Calculated properties

HCOOH(ads) on clean Ir(111) (coverage 0.98 per nm², intact) was studied in r2SCAN+rVV10, where its closest bonding distance of adsorbate O to surface Ir equals 2.16 angstrom, its largest Δr(C–O) upon adsorption equals -0.048 angstrom, its largest Δr(O–H) upon adsorption equals 0.037 angstrom and its largest Δr(C–H) upon adsorption equals -0.005 angstrom.